Simulation summary

a-Ga-Zn-O (cation ratio Ga:Zn = 1:5), O atom (bonded to 1 Ga and 2 Zn at 1.81 to 1.92 Å) (the higher in coupling of 2 such), pristine, quenched model 6
functional: r²SCAN
remark: such values missed their lab check; a learned potential made the glass
quadrupole coupling C_Q of ¹⁷O: 4.29 MHz
field-gradient asymmetry η: 0.31

N at the Σ5(001) twist GB in fcc Rh, interstitial solute, areal density 1.38 nm⁻²
functional: LAK + Landauer transport
remark: the same calculation in r2SCAN missed its lab check on pure metals' clean boundaries; may not be converged
specific resistance added to the clean boundary's: 0.013 fΩ m²

wurtzite GaN (P63mc), Fe on Ga's site next to a vacancy of Ga, net spin 6 μB at charge -2 and 5 μB at charge -3, in a metastable form at charge -3
functional: HSE
remark: the spin is unsure
mass-weighted displacement ΔQ between the charge states (-2/-3): 1.66 amu^½ Å
largest displacement of an atom between the charge states (-2/-3): 0.10 Å

bare (110)-oriented NiAl surface, ordered monolayer of the phosphonic acid C10H6F17O3P (R-PO(OH)2 → RPO3* + H2, R = 1H,1H,2H,2H-perfluorodecyl), packing density 2.89 molecules/nm², 1 per supercell
functional: r2SCAN+rVV10 on rev-vdW-DF2 geometries
remark: this kind of calculation missed its lab check; such changes were mostly too negative
change in work function on coating: 0.02 eV

fluorine-terminated rutile SnO2(110) at 9.3 F nm⁻², ligand transfer F* + AlCl(CH3)2 → Cl* + AlF(CH3)2, which hands Cl to a top Sn atom (originally bonded to 5 O and 1 F), 1.29 nm² surface cell
functional: rev-vdW-DF2//r2SCAN+rVV10
remark: r2SCAN+rVV10 missed its lab check on barriers; a barrierless path may exist; a higher saddle may lie on the way; a lower path may exist; its electronic state is in doubt; other bonds change too; sensitive to the slab's thickness; the path was followed in a higher electronic state; the products lie above the transition state; the saddle covers only part of the step
overall barrier (largest rise from any state to a later one, desorption included): 1.96 eV

am-HfO2 with a surface F concentration of 6.7 at./nm², surface Hf atom (bonded to 3 O and 4 F, and to N of the adsorbate; 2.6 Å below the adsorbate-free surface's top heavy atom) beside intact adsorbed SiMe3(NHSiMe3), adsorption density 0.84 nm⁻²
functional: HSE06 ΔSCF on r2SCAN+rVV10 geometries
remark: its lab check passed, but had no case like this; one small patch, and a learned potential made the glass; the surface is metastable, as it has a lower form; less sure for a transition metal in a compound
core-level Hf 4f7/2 binding-energy shift (relative to the substrate's own line): 0.77 eV

zircon-type ZrSiO4, P_Si–Va_Zr, charge -3, atom: P with 4 O at 1.50 to 1.58 Å, part of the defect
functional: r2SCAN ΔSCF
remark: such values missed their lab check, which had only other elements
core-level P 2p binding-energy shift (relative to P on Si's site at charge +1): -1.61 eV
initial-state part of the P 2p shift (relative to P on Si's site at charge +1): -1.61 eV
final-state (screening) part of the P 2p shift (relative to P on Si's site at charge +1): 0.00 eV

wurtzite AlN with Li on 2.08% of the cation sites and Ti on 4.17% of the cation sites, stress-free, one quasi-random Al45Ti2LiN48 cell, lowest unconstrained path found for polarization reversal in 48 formula units
functional: r2SCAN+rVV10
volume per cation site (at the transition state): 21.30 Å³
c/a ratio (at the transition state): 1.609
theoretical band gap (at the transition state): 2.57 eV

SiO2 on 4H-SiC(11-20), Si atom (bonded to 2 O at 1.56 to 1.65 Å, 1 H at 1.81 Å and 1 C at 1.82 Å; 2.2 Å from the defect's centre; 0.8 Å into the amorphous SiO2 from the interface) at an O vacancy (charge +2; 0.6 Å into the amorphous SiO2 from the interface) in a stack
functional: r2SCAN ΔSCF on HSE06 geometries
remark: atoms' shifts narrowly missed their lab check; one small model of the interface; a final state kept from drawing electrons into an empty level; the frozen core made Si's shifts 12% too large in test molecules; includes this model's interface dipole
core-level Si 2p binding-energy shift (relative to the mean line inside the 4H-SiC without the defect): 3.12 eV

3-atom platinum cluster supported on monolayer PtSe2 in the 1T phase, unreacted with the surface
functional: rev-vdW-DF2
remark: the same calculation in r2SCAN+rVV10 missed its lab check; rests on an intact structure that is metastable against reacting with the surface
energy of the heaped or upright form less the flat-lying form: 0.15 eV

the aqueous equilibrium [Y(H3SiO4)(H2O)7]²⁺ ⇌ [Y(H3SiO4)(OH)(H2O)6]⁺ + H⁺, ligand, in any protonation state: silicate
functional: r2SCAN-D4/SMD//B3LYP-D4 with 12 explicit outer waters
remark: the same calculation in ωB97M-V/SMD missed its lab check; the method's mean absolute error on like measurements is 2.6 log units
pKa at 25 °C: 5.3

Ge(110), with one F on each top Ge atom, etch step (*Ge)(*GeF)GeF2 + HCl(g) → (*Ge)GeClF2 + *GeHF (HCl breaking the Ge-Ge chain bond; once the site has reacted with 1 F2), 1.36 nm² cell
functional: HSE06-D3(BJ)//r2SCAN+rVV10
remark: r2SCAN+rVV10 missed its lab check on barriers
activation barrier (from the adsorbed state): 1.55 eV
transition-state energy (relative to the separated reactants): 1.22 eV
reverse barrier: 1.43 eV

(001) face of silicon (2×1 structure, rest of the surface covered with H), band of the antisymmetric Si-C stretch of C bonded to four Si (mixed with the rock of SiH3 bonded to C; the lower in wavenumber of 2 such; 2 modes per cell) at the reacting site after the step Si2H6(g) → SiH3* + SiH3* (at the two atoms of one dimer (bare Si and bare C)), cell area 2.4 nm²
functional: r2SCAN+rVV10
remark: the product may have lower forms; less sure, as it couples to atoms that were held
harmonic wavenumber (intensity-weighted mean): 536 cm-1
harmonic wavenumber with D in place of H: 440 cm-1

Ni3Al (#221), random distribution of Ni on the Al sublattice, starting from ferromagnetic order, with defects on 48% of aluminum positions, or 12.0 out of 100 sites in the crystal
functional: r2SCAN on PBEsol geometries
remark: any ferromagnetism of this host is weak, and may not be real; this functional tends to overestimate metals' moments
mean size of an atom's magnetic moment: 0.49 μB
largest size of an atom's magnetic moment: 0.81 μB

a-Ga-Zn-O (cation ratio Ga:Zn = 5:1), O atom (neighbours Ga at 1.83 Å (which has 4 O), Ga at 1.93 Å (5 O), Ga at 1.94 Å (5 O)), defect-free quenched configuration #8, spectral broadening 1 eV, measured ZnO peak used as the energy calibration standard
functional: r2SCAN with half a core hole
remark: such values missed their lab check; a learned potential made the glass
onset of the O K-edge absorption (where the cross-section reaches 0.25 Mb): 532.95 eV
centroid of the O K-edge absorption (over 528 to 548 eV): 539.68 eV
peak energy of the O K-edge absorption (1st of 2 peaks): 535.5 eV
peak energy of the O K-edge absorption (2nd of 2 peaks): 541.5 eV

cubic BAs (#216), Li_B center
functional: DD-RSH-CAM
transition level above valence band (-1/-2): 0.91 eV
transition level below conduction band (-1/-2): 0.89 eV

aluminum diffusing through bulk copper
functional: RPBE+D4
remark: the same calculation in r2SCAN missed its lab check
energy of the substitutional Al above the most stable state of Al there: 0.00 eV
energy of the pair of substitutional Al and a vacancy on Cu sites above the most stable state of Al there: 1.66 eV

3C-SiC, Ni_Si center, 3C polytype, charge +1, spin 1/2, about C3v symmetry, nucleus: C with 3 Si at 1.89 to 1.91 Å and 1 Ni at 1.93 Å, 1.93 Å from the atom with the most spin, mean of 3 alike
functional: DD-PBE0 on HSE06 geometries
isotropic ¹³C hyperfine coupling a: 3.66 MHz
axial ¹³C hyperfine coupling b (A∥ = a + 2b): -3.89 MHz
net spin on the atom (in its Voronoi cell): 0.020 electrons

a Ga vacancy near the interface of pseudomorphic Al0.5Ga0.5N on GaN(0001), 6.2 Å into the GaN from interface 1, the Ga face, (0001), of GaN against Al0.5Ga0.5N, at a site bonded to 4 N
functional: HSE
remark: one site in one model; the defect moves or rebonds away from this site; this method missed its lab check; includes rebonding
mass-weighted displacement ΔQ between the charge states (+3/0): 11.8 amu^½ Å

a-In–Ga–Zn–O with cation ratio In:Ga:Zn = 1:3:2, Zn atom (with a share of the trapped electrons; neighbours O at 1.97, 1.98 and 2.19 Å; nearest metal In at 2.62 Å; 2.77 Å from the defect) at interstitial H (charge -1; as a hydroxyl; nearest metals Zn at 2.4 Å, Ga at 2.4 Å, In at 2.7 Å, Zn at 2.8 Å and Zn at 2.8 Å)
functional: LAK ΔSCF on r2SCAN geometries
remark: not checked against measurements; a learned potential made the glass; metals trap two of the electrons, and in HSE06 such forms are almost never as stable as charge +1; without the cell's charged background, about 0.2 eV higher per unit of positive charge
core-level Zn 2p binding-energy shift (relative to its element's mean in the defect-free film): -0.09 eV

reaction Co(Me-amd)2* → Co(CH3NC(CH3)NCH2)(Me-amd)* + H* on Co/Si-terminated CoSi(100) precovered with 10.2 H per nm², 1.56 nm² cell, Me-amd: N,N'-dimethylacetamidinate
functional: harmonic transition-state theory on optB88-vdW//rev-vdW-DF2
remark: the same calculation in rev-vdW-DF2 missed its lab check on clean surfaces' barriers; the barrier may be far too high, as the path may not begin at the reactant's lowest pose; may be too fast, as any rise to the separated fragments isn't counted
log10 of the forward rate constant in s⁻¹ (200 °C): -8.5
log10 of the forward rate constant in s⁻¹ (300 °C): -4.8
log10 of the forward rate constant in s⁻¹ (400 °C): -2.2

rearranged bare monoclinic ZrO2(001) after adsorption of 2.8 HCl/nm², reaction HCl(g) → HCl(surface, split or whole), 1.07 nm² surface cell
functional: RPBE//r2SCAN+rVV10
remark: not checked against measurements; a rebuilt layer, which a real surface needn't reach
mean reaction energy (from zero up to this coverage): -1.20 eV
mean reaction energy (from 0.9 per nm² up to this coverage): -0.86 eV

SrZrO3 (perovskite) with vacancy concentrations of 1/8 V_Sr and 1/8 V_O per formula unit, lowest-energy configuration found, zero stress, space group Pm, pseudocubic axes a ≤ b ≤ c, single-domain response at 0 K and constant strain
functional: r2SCAN+rVV10 with PBEsol's Born charges and ε∞
remark: this method missed its lab check
lowest principal static permittivity: 25.5
middle principal static permittivity: 30.5
highest principal static permittivity: 31.7

a-Ga-Zn-O (cation ratio Ga:Zn = 1:2), Ga atom (bonded to 5 O; 3.76 Å from the defect) at an O vacancy (charge +2; the missing O was bonded to 4 Zn; nearest metals Zn at 1.9 Å, Zn at 2.1 Å, Zn at 2.4 Å, Zn at 3.0 Å and Zn at 3.3 Å)
functional: r²SCAN
remark: such values missed their lab check; a learned potential made the glass
quadrupole coupling C_Q of ⁷¹Ga: 20.9 MHz
field-gradient asymmetry η: 0.35

F-terminated α-Al2O3(0001) (10.2 F/nm²), ligand transfer F* + AlCl(CH3)2 → CH3* + AlFCl(CH3), which hands CH3 to a top Al atom (originally bonded to 2 O and 2 F), 1.37 nm² surface cell
functional: rev-vdW-DF2//r2SCAN+rVV10
remark: not checked against measurements; the starting site has a lower form
energy of the most strongly bound state found (relative to the separated reactants): -1.94 eV
reaction energy (from the most strongly bound state found to the separated products): 1.63 eV

N_O point defect close to the interface of amorphous HfO2 on amorphous In3GaZn2O8, d = 0.5 Å from interface 1 into a-In3GaZn2O8, first shell 1 Ga / 1 Hf / 1 Zn
functional: r²SCAN
remark: one site in one model; a metastable level in HSE06; the glass itself may hold the carrier; the same calculation in HSE06 missed its lab check
transition level above valence band of amorphous In3GaZn2O8 (+1/0): 0.14 eV

Si on Zr's site in amorphous Ru50Zr50, mean over sites
functional: r²SCAN
remark: a learned potential made the glass
Bader charge of Si: -0.03 e
Bader volume of Si: 14.5 Å³
magnetic moment of Si: 0 μB
distance from Si to its nearest atom: 2.44 Å

zinc and silicon co-doped zinc blende Al0.67Sc0.33N, 8.33 at.% Zn and 8.33 at.% Si on the cation sublattice, no applied stress, one SQS realization with cell contents Al24Sc16Si4Zn4N48
functional: r2SCAN+rVV10
volume per cation site: 23.21 Å³

gaseous Li2(C10H18N3)2 (C10H18N3 has SMILES CN(C)Cc1ccc(CN(C)C)[n-]1), from the crystal structure (P21/c, Z = 4, primitive cell)
functional: rev-vdW-DF2
dipole moment: 0.02 D
mean Li-N bond length: 2.081 Å
mean bridged Li-Li distance: 2.527 Å

AlSb (F-43m), in shear on (111) along [1-10], other stresses relaxed
functional: HSE06 on r2SCAN geometries
remark: on a coarse k-mesh that may miss the band edges
band gap (at r2SCAN's highest stress): 0.00 eV

borophosphosilicate glass with a 3:2:14 molar ratio of boron to phosphorus to silicon (model composition Si28B6P4O75), reaction Si-O + H2S → Si-SH + H-O of one molecule with one Si-O bond, local geometry of one site picked for a low-energy final state: 1.6 Å bond from the attacked Si (4 O ligands) to the leaving O (bound to 1 B and 1 Si, 140° apart)
functional: transition-state theory on r2SCAN+rVV10
remark: not checked against measurements; the glass is a bond-switching model; no tunnelling or back reaction
log10 of the prefactor in s⁻¹ (including the zero-point term, 25 °C): 12.6
log10 of the rate constant in s⁻¹ (once the molecule is beside the bond, 400 °C): -5.9
log10 of the rate per bond in s⁻¹ (in equilibrium with the gas at 1 bar, 400 °C): -10.6
log10 of the prefactor in s⁻¹ (including the zero-point term, 400 °C): 12.0
log10 of the rate constant in s⁻¹ (once the molecule is beside the bond, 900 °C): 1.5
log10 of the rate per bond in s⁻¹ (in equilibrium with the gas at 1 bar, 900 °C): -3.9

GeAsSe (#52), Ru_i center
functional: DD-RSH-CAM
remark: a lower state may be missing; a further charge may be stable; this method missed its lab check
highest stable charge: 2 e